Calculated properties

| compound | space group | case | theory | remark | result |
|---|---|---|---|---|---|
| zinc-blende GeSi | F-43m | K on Si's site | DD-RSH-CAM | not converged with the cell's size | zero phonon line (electron capture at charge +1) 0.65 eV; relaxation energy (electron capture at charge +1) 0.06 eV; emission peak if radiative (electron capture at charge +1) 0.59 eV; emission width at 300 K (electron capture at charge +1) 0.13 eV |
| monoclinic HfO2 | P21/c | Ba on Hf's site | DD-RSH-CAM | - | zero phonon line (electron capture at charge -1) 4.49 eV; relaxation energy (electron capture at charge -1) 1.64 eV; mean phonon energy (electron capture at charge -1) 69 meV; lower bound on the Huang Rhys factor (electron capture at charge -1) 23.6; classical barrier to nonradiative capture (electron capture at charge -1) 1.25 eV; emission peak if radiative (electron capture at charge -1) 2.86 eV |
| beta-silicon nitride | - | Be_Si | r2SCAN with HSE06 band edges | - | zero phonon line (electron capture at charge -1) 4.01 eV; relaxation energy (electron capture at charge -1) 0.79 eV; mean phonon energy (electron capture at charge -1) 96 meV; lower bound on the Huang Rhys factor (electron capture at charge -1) 8.2; classical barrier to nonradiative capture (electron capture at charge -1) 3.27 eV; emission width at 300 K (electron capture at charge -1) 0.67 eV |
| 4H-silicon carbide | - | Mn_Si, 2a site, CN = 4 (C), d_avg = 1.88 Å | HSE06 | this method missed its lab check on levels | zero phonon line (electron capture at charge 0) 1.64 eV; relaxation energy (electron capture at charge 0) 0.38 eV; mean phonon energy (electron capture at charge 0) 87 meV; lower bound on the Huang Rhys factor (electron capture at charge 0) 4.4; classical barrier to nonradiative capture (electron capture at charge 0) 1.03 eV; emission peak if radiative (electron capture at charge 0) 1.26 eV |
| monoclinic ZrO2 | P21/c | interstitial Ta | r2SCAN with HSE06 band edges | a lower state may be missing; an unsure finite-size correction | zero phonon line (electron capture at charge +5) 2.94 eV; relaxation energy (electron capture at charge +5) 0.93 eV; mean phonon energy (electron capture at charge +5) 72 meV; lower bound on the Huang Rhys factor (electron capture at charge +5) 13.0; classical barrier to nonradiative capture (electron capture at charge +5) 1.09 eV; emission width at 300 K (electron capture at charge +5) 0.65 eV |
| tungstenite (tungsten disulfide) | P6_3/mmc | Mn_W | r2SCAN+rVV10 with HSE06 band edges | this method missed its lab check on levels | zero phonon line (hole capture at charge -1) 0.90 eV; relaxation energy (hole capture at charge -1) 0.06 eV; emission width at 300 K (hole capture at charge -1) 0.13 eV |
| MgO | Fm-3m | Na on Mg's site | DD-RSH-CAM | a lower state may be missing; this method missed its lab check on levels | zero phonon line (electron capture at charge 0) 6.76 eV; relaxation energy (electron capture at charge 0) 1.55 eV; mean phonon energy (electron capture at charge 0) 66 meV; lower bound on the Huang Rhys factor (electron capture at charge 0) 23.4; classical barrier to nonradiative capture (electron capture at charge 0) 4.40 eV; emission peak if radiative (electron capture at charge 0) 5.21 eV |
| h-boron nitride | - | Nb_B | DD-RSH-CAM | - | zero phonon line (hole capture at charge 0) 3.43 eV; relaxation energy (hole capture at charge 0) 0.50 eV; mean phonon energy (hole capture at charge 0) 122 meV; lower bound on the Huang Rhys factor (hole capture at charge 0) 4.1; classical barrier to nonradiative capture (hole capture at charge 0) 4.27 eV; emission peak if radiative (hole capture at charge 0) 2.93 eV |